Simulation summary

Crystal  Case  Functional  Remark  Solution energy (taking up bixbyite Lu2O3 and giving off monoclinic HfO2) [eV per Lu]  Change on doping in the vacuum-level step (face near the dopants minus far face) [eV]
freestanding Hf0.5Zr0.5O2 membrane with (-111) faces and 6 cation layers, derived from the monoclinic P21/c polymorph  Hf/Zr alternating plane by plane, clean surfaces, 2 substitutional Lu at Hf sites with 1 O vacancy in a 44 Å² lateral cell, dopants in the second cation layer from the surface  PBEsol on r²SCAN+rVV10 geometries  not checked against measurements; includes a move of the O vacancy to the surface  0.166  -0.69